Computed values

Crystal	Symmetry	System	Functional	Average volume per atom [A^3/atom]
HgZnSSe	R3m	-1% uniaxial strain along [0001]	DFT (PBEsol)	23.8
Zn$_{3}$S$_{2}$Se	I$\bar{4}$m2, No. 119	-1% (001) biaxial strain	DFT (PBEsol)	20.0
Ta2NbN3	P-6m2	+0.8% uniaxial strain along [1-100]	MACE-MPA-0 (machine-learned potential)	10.9
Ca$_{2}$Cd$_{3}$Si	R$\bar{3}$m, No. 166	-	DFT (PBE)	24.1